Calculated properties

r2SCAN meta-GGA run on non-crystalline In–Ga–Zn oxide with [In]:[Ga]:[Zn] = 1:1:4, O atom (neighbours Zn at 1.94 Å (which has 3 O), Zn at 1.95 Å (4 O), In at 2.07 Å (6 O), Zn at 2.17 Å (5 O); 3.28 Å from the defect) at an O vacancy (charge +1; the missing O was bonded to 4 Zn; nearest metals Zn at 1.8 Å, Zn at 1.9 Å, Zn at 2.0 Å, Zn at 3.0 Å and Zn at 3.3 Å) (remark: a learned potential made the glass; it may ionize in a larger cell; this form is never the stable one in HSE06) finished: s-like net spin within the atom's PAW radius = 0.005 electrons, p spin population ρp inside the atom's PAW sphere = 0.027 electrons
DD-r2SCAN run on monoclinic HfO2 (P21/c), Hf vacancy defect (Vac_Hf), net spin 0 μB at charge -2 and 1 μB at charge -3, in a metastable form at charge -2 (remark: one charge is never the lowest (negative U); a lower electronic state was found; one vibration describes it poorly; such values missed their lab check) finished: Huang–Rhys factor in charge state -2, starting from the geometry of charge state -3 = 53, effective phonon energy ħΩ in charge state -2, along the -2/-3 configuration coordinate = 43 meV, Huang–Rhys factor in charge state -3, starting from the geometry of charge state -2 = 160, effective phonon energy ħΩ in charge state -3, along the -2/-3 configuration coordinate = 27 meV
LAK + Landauer transport run on Co occupying Mo sites at a symmetric tilt boundary in C11b MoSi2 (boundary plane (112), tilt axis [1-10]), 4.89 solute atoms per nm² (remark: the same calculation in r2SCAN missed its lab check on pure metals' clean boundaries; the functionals differ widely on the added resistance; may not be converged; sensitive to the cell, as the crystal has few channels) finished: added area-specific resistance vs. the undoped boundary = 2.8 fΩ m², area-specific resistance = 19.2 fΩ m², mean electron reflection probability = 69.1 %, ballistic Landauer conductance per unit area = 0.03597 ×10¹⁵ S/m²
ωB97M-V/SMD//B3LYP-D4 with no outer waters run on aqueous [Ca(H3SiO4)(H2O)6]⁺, pentagonal bipyramidal, singlet, ligand bound by 1 O, protonated at O ×3; ligand, in any protonation state: silicate finished: intrinsic atomic orbital partial charge on calcium = 1.77 e, Σq_IAO over the H3SiO4 ligand = -0.78 e, mean IAO charge of the aqua ligands = 0.00 e, most positive H atomic charge (IAO) = 0.430 e
r2SCAN+rVV10 with HSE06 band edges run on ZnTe, As at the Zn position (As_Zn) (remark: a further charge may be stable) finished: most positive stable charge state = 1 e
r2SCAN+rVV10 run on a-SiO2 with a surface OH coverage of 4.1 per nm², bis(acetylacetonato)dicarbonylruthenium adsorbed on a full inhibitor layer of (dimethylamino)trimethylsilane (bound by SiMe3(NMe2) + H* → SiC3H9* + C2H7N; 2.8 per nm²), less one molecule per cell,, 1.45 nm² cell (remark: crowded by its periodic images; one patch of a glass that a learned potential made; the slab has a lower form) finished: closest H···Si contact, H of the molecule to Si of the surface = 2.98 Å, precursor Ru height above the top non-hydrogen atom of the undisturbed layer = 2.8 Å, net charge of the adsorbed molecule by Bader charge analysis = 0.00 e
ωB97M-V/SMD//B3LYP-D4 run on aqueous oxidation of the Si-H bond of Si(OSiH3)2(SiH3)-H (a cluster model of silicon's native oxide) by HO2⁻, 3 further explicit waters, etchant at 1 mol/L, multistep oxidation (remark: this method missed its lab check; no saddle was found, so a constrained structure stands in for it) finished: electronic energy of TS1 (Si–O bond formation) relative to the isolated reactants = -29.4 kJ mol⁻¹
RPBE run on O dangling bond (one Hf back-bond) near the a-HfO2/1L-WSe2 interface, 1.2 Å into the amorphous HfO2 from interface 1, total charge 0, reaction: O-H + H′2 → O-H′ + HH′ (remark: one path at one site in one model; more than one step, with one saddle converged; not checked against measurements) finished: TS energy vs. isolated neutral passivated site + H2(g) = 1.29 eV
ωB97M(2)//PBE0-D3(BJ) run on gas-phase reaction CF4 → CF3 + F finished: bond dissociation enthalpy at 298 K = 539.4 kJ mol⁻¹
rev-vdW-DF2 run on TiF4 adsorbed on Ru(0001)-(2×2)-O with 0.25 ML O in hcp hollows, coverage 0.99 per nm², intact (remark: a bond of the surface opens) finished: min. d(Ti–O), adsorbate Ti to surface O = 1.89 Å
r2SCAN + Boltzmann transport with a constant mean free path run on Ru2B3 (P63/mmc), r2SCAN structure (remark: this method missed its lab check; a component's sign depends on the scattering that is assumed) finished: initial slope dρ_H/dB of the ordinary Hall resistivity for B ∥ a at 295 K (negative if electron-like) = 3.85 ×10⁻¹⁰ m³/C, low-field ordinary Hall coeff. (295 K, B ∥ c, n-type negative) = -1.14 ×10⁻¹⁰ m³/C, low-field ordinary Hall constant at 295 K, averaged over field directions (positive if hole-like) = 2.19 ×10⁻¹⁰ m³/C
r2SCAN meta-GGA run on amorphous InGaZnO4 of low density (4.75 g/cm³), Zn atom (neighbours O at 1.85, 1.96 and 2.03 Å; H at 1.71 Å; nearest metal Zn at 2.50 Å; 1.71 Å from the defect) at an O vacancy holding two H (charge 0; as two H on metals; the missing O was bonded to 1 In and 3 Zn; nearest metals Zn at 1.9 Å, In at 2.0 Å, Zn at 2.1 Å, Zn at 2.9 Å and Zn at 3.1 Å) (remark: such values missed their lab check; a learned potential made the glass) finished: electric quadrupole interaction constant C_Q(⁶⁷Zn) = -24.9 MHz, asymmetry parameter η of the electric field gradient tensor = 0.12